Computed values

* tetragonal Mg2Co2Pb [#127]: HSE06 (remark: doubtful: the cell isn't fully relaxed) V/N 19 Å³/atom
* trigonal Mg3STe2 [#156]: PBEsol ΔEf -1.0 eV per atom